LDA predicts that a two-dimensional (2D) nanosheet of SbAsO4 has an electron affinity χ of 3.24 eV.
PBE gives MgCdCu4Si2Se8 (space group Pm, monoclinic) a hole effective mass (harmonic mean over directions) of 0.298 m_0.
PBEsol gives the (010) surface of Sr2ZnWO6 (space group P21/c) (8.5 Å film) an electron affinity χ of 3.28 eV.
LDA predicts that a neutral Se vacancy in MnSe (space group R-3m) (28-atom cell) has a net spin magnetisation per cell of 0.000 μ_B and a maximum site-projected spin moment of 4.162 μ_B.